DFT results

Calculations on a Cl atom (bonded to Si of the surface) of reacted SiCl4 (split into Cl3Si (on Ge) and Cl (on Si)) on bare Si0.5Ge0.5(100), with buckled dimers (p(2×2)) (coverage 0.82 per nm²) with r²SCAN+rVV10 (remark: one random arrangement of the alloy; other products may be lower) yield a bond length Cl-Si (to the surface) of 2.08 Å and a height above the adsorbate-free surface's top heavy atom of 1.5 Å. Calculations on a Cl atom (bonded to Si of the surface) of reacted ZrCl4 (split into Cl3FZr (with F from the slab, on F) and Cl (on Si)) on fluorine-passivated Si(111) surface with one F per outermost Si atom (surface concentration Γ = 0.87 nm⁻²) with r²SCAN+rVV10 (remark: an idealized termination; other products may be lower) yield a bond length Cl-Si (to the surface) of 2.08 Å and a height above the adsorbate-free surface's top heavy atom of 0.5 Å. Calculations on Ga_{Si}–Cl_{C} in 4H-silicon carbide (P6_3mc) (4H polytype, -2 charge state, C1 symmetry) with RPBE at r²SCAN's lattice yield a bond length Cl-Si (the shortest at the defect) of 2.178 Å.